{"compound": "an O vacancy in amorphous In-Ga-Zn oxide (In:Ga:Zn = 10:1:1)", "system": "177-atom sample no. 3", "method": "HSE06 + transition-state theory with r2SCAN prefactors", "remark": "a learned potential made the glass; not checked against measurements; corrected for the glass's own relaxation", "lg(D / cm² s⁻¹) at 100 °C for q = +2": -19.8, "lg(D / cm² s⁻¹) at 200 °C for q = +2": -15.7, "lg(D / cm² s⁻¹) at 300 °C for q = +2": -13.1, "lg(D / cm² s⁻¹) at 400 °C for q = +2": -11.3}
{"compound": "amorphous HfO2 with 6.7 OH per nm²", "system": "reaction C4H7O2* + H* → nPrCOOH at a full inhibitor layer of butanoic acid (bound by nPrCOOH + OH* → C4H7O2* + H2O; 5.0 per nm²), 1.19 nm² cell", "method": "ωB97M-V//r2SCAN+rVV10", "remark": "r2SCAN+rVV10 missed its lab check on layers' densities and losses; one patch of a glass that a learned potential made", "barrier height [eV]": 1.47, "reaction energy to the adsorbed products [eV]": 1.47, "reaction energy to the separated products [eV]": 2.78, "energy of desorption of the volatile product [eV]": 1.31}
{"compound": "gaseous Zr(NMe2)", "method": "r2SCAN-D4//PBE0-D3(BJ)", "remark": "a ground state's spin is unsure", "energy of the quartet relative to the doublet [kJ/mol]": -4.5}
{"compound": "η2-CuAl", "method": "LAK", "remark": "not checked against measurements", "ρλ product (constant mean free path), xx, along a [×10⁻¹⁶ Ω m²]": 14.9, "ρ_yy λ along b in the constant-mean-free-path approximation [×10⁻¹⁶ Ω m²]": 11.0, "zz component of resistivity times mean free path, constant-mean-free-path approximation [×10⁻¹⁶ Ω m²]": 12.2, "off-diagonal xz component of the product of resistivity and mean free path, constant-λ model [×10⁻¹⁶ Ω m²]": 1.98, "ρλ averaged over directions at constant λ [×10⁻¹⁶ Ω m²]": 12.3}
{"compound": "amorphous In-Ga-Zn oxide (In:Ga:Zn = 3:2:1)", "system": "H atom (of a hydroxyl; nearest O at 0.984 and 1.76 Å; its O has In at 2.04 Å (which has 5 O), In at 2.16 Å (6 O)) at interstitial H (charge -1; as a hydroxyl; nearest metals In at 2.6 Å, In at 2.7 Å, In at 2.9 Å, In at 2.9 Å and Ga at 3.2 Å)", "method": "r2SCAN", "remark": "such values missed their lab check, which had only other elements; a learned potential made the glass; it may ionize in a larger cell; metals trap two of the electrons, and in HSE06 such forms are almost never as stable as charge +1", "²H QCC (C_Q) [MHz]": 0.231, "quadrupole asymmetry parameter η": 0.09}
{"compound": "amorphous indium gallium zinc oxide with an atomic ratio of In:Ga:Zn = 2:1:2", "system": "In atom (neighbours O at 2.18, 2.28, 2.34, 2.39, 2.40 and 2.46 Å; H at 1.90 Å; nearest metal Ga at 3.04 Å; 1.9 Å from the defect) at interstitial H (charge -1; as H on metal; nearest metals In at 1.9 Å, In at 2.0 Å, Zn at 3.1 Å, Zn at 3.2 Å and In at 3.3 Å)", "method": "HSE06 on r2SCAN geometries", "remark": "such values missed their lab check, which had only other elements; a learned potential made the glass; the structure isn't a minimum in HSE06; usually not the lowest form at this charge", "¹¹⁵In NQCC (C_Q) [MHz]": 163, "quadrupole asymmetry parameter η": 0.67}
{"compound": "amorphous In-Zn oxide (In:Zn = 5:1)", "system": "O atom (neighbours In at 2.03 Å (which has 4 O), In at 2.15 Å (5 O), In at 2.26 Å (6 O); 2.08 Å from the defect) at an O vacancy holding one H (charge 0; as H on metal; the missing O was bonded to 3 In and 1 Zn; nearest metals Zn at 2.1 Å, In at 2.1 Å, In at 2.2 Å, In at 2.4 Å and In at 3.4 Å)", "method": "r2SCAN", "remark": "a learned potential made the glass; it may ionize in a larger cell; this form is never the stable one in HSE06", "atomic s spin population ρ_s in the PAW sphere [electrons]": 0.004, "p contribution to the atom's net spin in its projector augmented-wave (PAW) sphere [electrons]": 0.071}
{"compound": "w-ZnO:Sr with Sr at 33.3% of cation sites", "system": "zero stress, single Zn32Sr16O48 SQS, homogeneous polarization switching via the nonpolar h-BN-like phase", "method": "r2SCAN+rVV10", "mean anion–cation relative displacement [Å]": 1.170, "effective charge of an anion over its travel [e]": -2.02}
{"compound": "gas-phase reaction Ti(CF3)(OMe)3 → Ti(CF3)(OMe)2 + OMe", "method": "PBE0-D3(BJ)", "length of the Ti-O bond to the dissociating ligand before dissociation [Å]": 1.765, "total Wiberg-Mayer bond order to the leaving ligand": 1.05, "relaxed force constant of the dissociating bond [N/m]": 404, "q_Bader(leaving ligand) in the reactant [e]": -0.55, "D_e (frozen fragment geometries) [kJ/mol]": 459}
{"compound": "bare Ir(111)", "system": "C atom (bonded to 3 H and C; one of 2 alike) of intact adsorbed iPrOH, coverage 0.98 per nm²", "method": "PBEsol ΔSCF on r2SCAN+rVV10 geometries", "C 1s core-electron binding energy (CEBE) from E_F on a scale anchored to one measured line [eV]": 284.27}
{"compound": "theta-aluminum oxide", "system": "N_{O}-F_{O} associate, lowest-energy configuration for each charge state", "method": "DD-r2SCAN", "remark": "not checked against measurements", "P_min (q = -2, E_F at VBM), lowest principal value of the elastic dipole tensor P_ij (P > 0 for expansion) [eV]": 9.1, "middle eigenvalue of the elastic dipole tensor, charge state -2, E_F at the valence band maximum (positive for lattice expansion) [eV]": 13.6, "highest principal component of the elastic dipole tensor, P_max (charge state -2, Fermi level at the valence band maximum, positive for expansion of the host) [eV]": 15.6}
{"compound": "Si3N4 on the polar faces of GaN", "system": "Si atom (bonded to 4 N at 1.69 to 1.74 Å; 5.0 Å into the amorphous Si3N4 from the interface at the N face (000-1) of GaN) in a stack", "method": "HSE06", "remark": "one small model of the interface", "ground-state Si partial charge from intrinsic atomic orbitals [e]": 1.50}
{"compound": "antiparallel SnSe2 homobilayer with an interlayer registry midway between AbC AcB and AbC BaC", "system": "stacking listed bottom to top, anions in uppercase, symmetric dual-gate doping, electronic temperature 300 K, fixed atomic positions", "method": "rev-vdW-DF2 with spin-orbit coupling", "remark": "not checked against measurements", "electronic free energy relative to AbC AcB stacking with 3×10¹³ holes per cm² [meV per unit cell]": 26.12, "electronic free energy relative to AbC AcB stacking with 1×10¹³ holes per cm² [meV per unit cell]": 25.98, "electronic free energy relative to AbC AcB stacking with 0.3×10¹³ holes per cm² [meV per unit cell]": 25.86, "electronic free energy relative to AbC AcB stacking with no carriers [meV per unit cell]": 25.80, "electronic free energy relative to AbC AcB stacking with 0.3×10¹³ electrons per cm² [meV per unit cell]": 25.27, "electronic free energy relative to AbC AcB stacking with 1×10¹³ electrons per cm² [meV per unit cell]": 24.14}
{"compound": "Ge(110) with a single hydrogen atom chemisorbed on each first-layer germanium atom", "system": "etch step (*Ge)(*GeH)GeF2 + HF(g) + H2O(g) → (*Ge)GeF3 + *GeH2 + H2O(g) (HF breaking the Ge-Ge chain bond, with H2O as the proton's relay; once the site has reacted with 1 HF), 1.36 nm² surface cell", "method": "r2SCAN+rVV10", "barrier ZPE correction (referenced to the adsorbed initial state) [eV]": -0.10, "transition-state ZPVE relative to that of the separated reactants [eV]": 0.08, "E_coads(with ZPE) − E_coads(without ZPE) for both molecules before reaction [eV]": 0.18, "zero-point energy correction to the reaction energy from separated reactants to separated products [eV]": 0.02}
{"compound": "the gas-phase dissociation LaBr3 → LaBr2 + Br", "method": "B2GP-PLYP-D3(BJ)//ωB97X-D3(BJ)", "remark": "not checked against measurements", "BDE at 0 K [eV]": 4.63}
{"compound": "unmodified WO3(001) in the monoclinic phase", "system": "ordered monolayer of the carboxylic acid C7H6O2 (R-COOH → RCOO* + H*, R = phenyl, H* on a surface anion)", "method": "rev-vdW-DF2", "remark": "not checked against measurements; a small difference, which magnifies errors; at one density or more, protons moved, so the layer isn't quite the equation's product", "differential reaction energy per molecule from 1.84 to 3.69 molecules/nm² (negative = favorable) [eV]": -1.7}
{"compound": "NbBe3", "space_group": "R-3m", "system": "r2SCAN structure", "method": "r2SCAN", "product of bulk resistivity and electron mean free path for current along a, with constant mean free path [×10⁻¹⁶ Ω m²]": 17.3, "product of bulk resistivity and electron mean free path for current along c, with constant mean free path [×10⁻¹⁶ Ω m²]": 23.8, "resistivity times electron mean free path (same λ for all states, from the directional mean of the conductivity) [×10⁻¹⁶ Ω m²]": 19.0}
{"compound": "substitutional Si on the Ir site at the Σ3 (111)[1-10] symmetric tilt grain boundary of CsCl-type IrAl", "system": "area per solute atom of 0.62 nm²", "method": "RPBE", "remark": "not checked against measurements; the fracture surfaces are metastable", "free-surface minus interface segregation energy per solute atom (Rice-Wang, negative = embrittling), with the most stable site on either fracture surface [eV]": -1.93}
{"compound": "reaction Al(CH3)(Cp)* → Al(CH3)* + (Cp)* on Al/Co-terminated CoAl(110)", "method": "RPBE//rev-vdW-DF2", "remark": "this method puts whole depositions too far uphill", "Δ_rE for separately adsorbed species [eV]": 0.01}
{"compound": "gas-phase reaction InCl2(NMe2) → InHCl2 + MeN=CH2", "method": "PBE0-D3(BJ)", "remark": "not checked against measurements", "ΔH_rxn at 298 K [kJ/mol]": 101.5, "ΔS(298 K, 1 bar) for the reaction [J/(mol K)]": 164}
{"compound": "CO2* → CO* + O* on Rh(211) with 15.0 × 10¹⁴ O atoms/cm² present beforehand", "system": "surface cell area 1.07 nm²", "method": "optB88-vdW//rev-vdW-DF2", "remark": "the same calculation in rev-vdW-DF2 missed its lab check on clean surfaces' barriers; the barrier may be too high, as the path starts above the reactants' lowest state; the layer rearranges into a higher form than its reference, and a lower one may exist; the search may have missed a lower arrangement of the layer", "apparent activation energy relative to the gas-phase reactant [eV]": 2.34}
{"compound": "an O vacancy with added F near the interface of amorphous HfO2 on amorphous In2O3", "system": "2.0 Å into the amorphous HfO2 from interface 1", "method": "HISS", "remark": "one site in one model; a lower structure may be missing; not checked against measurements", "passivation energy with respect to molecular F2 for E_F at midgap of amorphous In2O3 (exothermic < 0) [eV]": -3.19, "reaction energy of passivation by HF with release of 1/2 H2, Fermi level at midgap of amorphous In2O3 (negative = exothermic) [eV]": -0.15}
{"compound": "interstitial O in amorphous In-Ga-O with an In/Ga atomic ratio of 1/1", "system": "at a site where it rests at charge 0 as a peroxide ion, with O bonded to Ga at 1.93 Å, and O bonded to Ga at 1.87 Å, Ga at 1.91 Å", "method": "HISS", "remark": "a learned potential made the glass; not checked against measurements, and a related check on crystals missed; a single hole may be bound too weakly; one site in one model", "(0/-) acceptor level below the conduction band [eV]": 1.07, "(-/2-) double acceptor level below the conduction band [eV]": 1.61, "(0/-) acceptor level above the valence band [eV]": 2.54, "(-/2-) double acceptor level above the valence band [eV]": 2.00}
{"compound": "pseudomorphic Ni overlayer on Pd(100)", "method": "RPBE", "remark": "the same calculation in r2SCAN+rVV10 missed its lab check on wetting; the slab's magnetism may be an artefact", "film growth energy per atom for monolayer 2, referenced to the relaxed bulk metal [eV]": 0.05, "film growth energy per atom for monolayer 3, referenced to the relaxed bulk metal [eV]": 0.13, "energy of the substrate-capped first monolayer relative to the uncapped overlayer, per film atom [eV]": -0.43}